First-principles data

| Compound | Space group | Case | Theory | Remark | Result |
|---|---|---|---|---|---|
| the gas-phase dissociation SnH3Et → SnH3 + C2H5 | - | - | B2GP-PLYP-D3(BJ)//ωB97X-D3(BJ) | not checked against measurements | bond dissociation energy at 0 K 2.72 eV |
| Mo surface vacancy on bcc Mo(310) | - | supercell enlarged to 156 sites, unreconstructed | RPBE | the same calculation in r2SCAN missed its lab check on pure metals' adatoms | migration barrier (along [001]) 1.56 eV; migration barrier (across [001]) 1.96 eV |
| silicon nitride wet-etch step in which aqueous HF with acetic acid breaks the Si-N bond of the model cluster Si(NH$_2$)$_3$-NHSiH$_3$ | - | explicit solvation by 3 extra waters, 1 molar etchant in preassociated form, associative channel, distinct from the lowest channel identified | r2SCAN-D4/SMD//B3LYP-D4 | this method missed its lab check; ωB97M-V's Si-N barriers are far below those from measured etch rates | Gibbs energy barrier at 25 °C (largest rise from the reactants or any minimum reached first) 53.5 kJ/mol |
| amorphous phase of In-Ga-Zn-O with 2:1:2 cation stoichiometry | - | In atom (bonded to 5 O; 2.93 Å from the defect) at an O vacancy (charge 0; the missing O was bonded to 2 In and 2 Zn; nearest metals Zn at 1.8 Å, In at 1.9 Å, Zn at 2.2 Å, In at 2.5 Å and In at 2.9 Å) | r2SCAN | not checked against measurements; a learned potential made the glass; it may ionize in a larger cell; with the core hole its sign may differ | initial-state In 1s binding-energy shift (relative to its element's mean in the defect-free film) 0.21 eV; initial-state In 1s binding-energy shift (relative to the same atom without the defect) 0.23 eV |
| process ZrBr$_4$(g) + e⁻ → ZrBr$_3$(g) + Br⁺(g) + 2e⁻ | - | - | B2GP-PLYP-D3(BJ)//ωB97X-D3(BJ) | not checked against measurements | thermochemical threshold energy at 0 K 16.00 eV |
| decomposition of surface-bound Al(CH$_3$)F to surface-bound AlF and CH$_3$ on aluminum-terminated Al$_3$Ti(110) | - | - | r2SCAN+rVV10//rev-vdW-DF2 | this method puts whole depositions too far uphill | reaction energy (each species adsorbed separately) 0.76 eV |
| InP(110) slab, initially bare, with Cl surface coverage of 8.2 atoms per square nanometre | - | reaction 1/2 Cl2(g) → Cl(surface), in-plane supercell area: 1.47 nm2 | RPBE//r2SCAN+rVV10 | r2SCAN+rVV10 missed its lab check on metals; a rebuilt layer, which a real surface needn't reach | mean reaction energy (from zero up to this coverage) -1.34 eV; mean reaction energy (from 5.4 per nm² up to this coverage) -0.99 eV |
| reaction Mo((CH3)3CN)(N(CH3)2)2* → Mo((CH3)3CN)(N(CH3)2)* + N(CH3)2* on Si-terminated tetragonal MoSi2(112) | - | - | rev-vdW-DF2 | this method puts whole depositions too far uphill | reaction energy (each species adsorbed separately) -0.64 eV |
| tetragonal BaTiO$_3$ | P4mm, tetragonal | Y dopant on a Ti site (Y$_\text{Ti}$) | DD-RSH-CAM | the perfect host is probably unstable at 0 K; this method missed its lab check on levels | zero phonon line (electron capture at charge 0) 3.33 eV; relaxation energy (electron capture at charge 0) 0.99 eV; mean phonon energy (electron capture at charge 0) 58 meV; lower bound on the Huang Rhys factor (electron capture at charge 0) 17.0; classical barrier to nonradiative capture (electron capture at charge 0) 1.38 eV; emission peak if radiative (electron capture at charge 0) 2.34 eV |
| SiO$_2$ (amorphous, dried, strained exposed Si, 1.4 free OH/nm²) | - | reaction GeH4 → GeH3* + H* (with the H going to the surface's O, opening one of the surface's Si-O bonds), in-plane cell area 1.45 nm², pressure of the gas 10 Pa | transition-state theory on r2SCAN+rVV10 | this method missed its lab check on sticking probabilities; one patch of a glass that a learned potential made; the slab has a lower form | log10 of the net rate per site in s⁻¹, ignoring competing reactions (150 °C) -9.8; log10 of the net rate per site in s⁻¹, ignoring competing reactions (250 °C) -7.5; log10 of the net rate per site in s⁻¹, ignoring competing reactions (350 °C) -5.9; log10 of the net rate per site in s⁻¹, ignoring competing reactions (450 °C) -4.9 |
| splitting of chemisorbed W(CH$_3$)$_6$ into adsorbed W(CH$_2$)(CH$_3$)$_5$ and a hydrogen adatom on Si-terminated WSi$_2$(112) with the tetragonal structure | - | - | optB88-vdW//rev-vdW-DF2 | the same calculation in rev-vdW-DF2 missed its lab check; only an estimate, as no saddle converged | activation barrier from the adsorbed reactant 0.73 eV; energy of the transition state relative to the gas-phase reactant 0.00 eV |
| reaction AlI* + H* → Al* + HI* on Al-terminated θ-CuAl2(001) | - | - | optB88-vdW//rev-vdW-DF2 | this method puts whole depositions too far uphill | reaction energy (each species adsorbed separately) 1.33 eV |